We ran PET-OMAD-S (machine-learned potential) on trigonal CdS2Zn (space group P3m1) (+2% [11-20] uniaxial strain) and found that its energy difference ΔE with respect to the unstrained lattice is 1.663 meV per atom and its applied uniaxial stress (σ > 0 for tension) is 1.208 GPa. We ran DFT (LDA) on rhombohedral Ni3PtSi4 (space group R3) and found that its ΔH_f is -0.45 eV/atom.